Computed values

oxygen vacancy in W(110)/a-Al2O3/W(110) stack, interface #2, 1.3 Å from the electrode's outermost atomic layer, first shell of 1 Al and 3 W, 8.8×10¹³/cm²
functional: DFT (PBEsol)
remark: one site in one model; only its sign was checked against measurements
shift in electron barrier height (positive if the EWF increases): -0.04 eV

lanthanum on hafnium's site in a stack of monoclinic HfO2(010) sandwiched between Pt(111) electrodes, 2.3 Å from the electrode surface plane at interface 1, coordinated by 7 O, 9.4×10¹³ cm⁻²
functional: DFT (PBEsol)
remark: one site in one model; includes another atom's leaving its site; only its sign was checked against measurements
shift in electron barrier height (positive if the EWF increases): 0.02 eV

an N vacancy in a stack of monoclinic HfO2(010) between TiN(001) electrodes with 7.5 more O per nm², 4.4 Å inside the electrode from interface 1, at a site bonded to 6 Ti, 9.4×10¹³ per cm²
functional: DFT (PBEsol)
remark: one site in one model; only its sign was checked against measurements
shift in electron barrier height (positive if the EWF increases): -0.01 eV

N substituting for O in a stack of amorphous HfO2 sandwiched between TaN(001) electrodes, with 4.8 nm⁻² of excess O, interface #1, 2.1 Å from the electrode's outermost atomic layer, first shell of 2 Hf and 1 Ta, 8.0×10¹³/cm²
functional: HSE06 hybrid DFT
remark: one site in one model; includes a wider rearrangement of the stack; only its sign was checked against measurements
shift in electron barrier height (positive if the EWF increases): 0.06 eV